Computed values

Calculations on a two-dimensional structure of CdF2 (parallel-stacked bilayer, F on top of Cd) with DFT (LDA) yield a computed min. direct gap of 3.261 eV.

With r²SCAN+rVV10, we obtain for a sheet of Bi2Te2S (two layers, parallel, Te over S) a computed min. direct gap of 0.917 eV.

With hybrid DFT (HSE06), we obtain for a sheet of BP (two layers, parallel, B over B) a computed min. direct gap of 0.773 eV.

Calculations on a two-dimensional structure of SnSSe (2L, θ = 180°, Se atop S) with rev-vdW-DF2 yield a computed min. direct gap of 1.016 eV.

With DFT (LDA), we obtain for a two-dimensional structure of GaSe (2L, θ = 180°, Se atop Ga) a computed min. direct gap of 1.393 eV.

With hybrid DFT (HSE06), we obtain for a two-dimensional structure of ScSbTe3 (parallel-stacked bilayer, Te on top of Sb) (remark: doubtful: the step to a band edge, which was taken from another method's bands, may not hold here) a computed min. direct gap of 0.319 eV.

Calculations on a two-dimensional structure of MoS2 (bilayer, parallel stacking, S above a hollow site) with HSEsol yield a computed min. direct gap of 2.323 eV.

With SCAN, we obtain for a two-dimensional structure of GaS (180°-twisted bilayer with S in the hollow position) a computed min. direct gap of 2.722 eV.

Calculations on a two-dimensional structure of MgI2 (parallel-stacked bilayer with I directly above non-interfacial I) with hybrid DFT (HSE06) yield a computed min. direct gap of 4.962 eV.

With hybrid DFT (HSE06), we obtain for a two-dimensional structure of LaLuGeI2 (parallel-stacked bilayer, I on top of Lu) (remark: doubtful: the run may have ended in a false, metastable or unconverged electronic or spin state) a computed min. direct gap of 0.800 eV.

With DFT (LDA), we obtain for a two-dimensional structure of CdCl2 (parallel-stacked bilayer, Cl on top of Cd) a computed min. direct gap of 3.678 eV.

With DFT (LDA), we obtain for a two-dimensional structure of ordered In0.5Ga0.5S (parallel-stacked bilayer with S directly above non-interfacial S) a computed min. direct gap of 1.226 eV.

With HSE06@PBE, we obtain for a two-dimensional structure of WSeTe a computed min. direct gap of 2.016 eV.

Calculations on a two-dimensional structure of PbI2 (2L, parallel orientation, I eclipsing I) with HSEsol yield a computed min. direct gap of 3.305 eV.

With HSE06@PBE, we obtain for a two-dimensional structure of ordered GaSe0.5S0.5 a computed min. direct gap of 3.242 eV.

Calculations on a sheet of Sb2SeTe2 with HSE06@PBE yield a computed min. direct gap of 1.280 eV.